Calculated properties

r²SCAN+rVV10 gives Ba2CdS3 in #62 a mass-specific isochoric heat capacity at 298 K of 0.294 kJ/(kg K).

r2SCAN predicts that Nb2NiRuSn2 in #122 has a mass-specific isochoric heat capacity at 298 K of 0.240 kJ/(kg K).

r2SCAN gives ordered Cs2K0.5Li0.5GaF6 in #166 a mass-specific isochoric heat capacity at 298 K of 0.465 kJ/(kg K).

r2SCAN predicts that spinel magnesium thiochromite has a mass-specific isochoric heat capacity at 298 K of 0.593 kJ/(kg K).

r2SCAN predicts that Ba5Zn2(BO3)4F2 in #15 has a mass-specific isochoric heat capacity at 298 K of 0.414 kJ/(kg K).

r²SCAN+U gives BiFeIn2O6 in #146 a mass-specific isochoric heat capacity at 298 K of 0.348 kJ/(kg K).

r²SCAN+U gives SrFe2O4 in #11 a mass-specific isochoric heat capacity at 298 K of 0.532 kJ/(kg K).

r²SCAN+U gives YWO4 in C2 a mass-specific isochoric heat capacity at 298 K of 0.339 kJ/(kg K).

r2SCAN predicts that ScAsO3 in #160 has a mass-specific isochoric heat capacity at 298 K of 0.565 kJ/(kg K).

r2SCAN gives NiCr2S4 in C2/m a mass-specific isochoric heat capacity at 298 K of 0.530 kJ/(kg K).

r²SCAN+rVV10 gives BaAgAuGeSe4 in C2 a mass-specific isochoric heat capacity at 298 K of 0.231 kJ/(kg K).

r2SCAN predicts that Ba4PdTi2O10 in Cmce has a mass-specific isochoric heat capacity at 298 K of 0.377 kJ/(kg K).

r2SCAN gives Pb2(CO3)F2 in #60 a mass-specific isochoric heat capacity at 298 K of 0.300 kJ/(kg K).

r2SCAN predicts that wurtzite zinc(II) oxide has a mass-specific isochoric heat capacity at 298 K of 0.490 kJ/(kg K).

r²SCAN+U+rVV10 gives CdCl2-type manganese dichloride a mass-specific isochoric heat capacity at 298 K of 0.559 kJ/(kg K).

r2SCAN predicts that sodium sulphite (Na2SO3) in #147 has a mass-specific isochoric heat capacity at 298 K of 0.905 kJ/(kg K).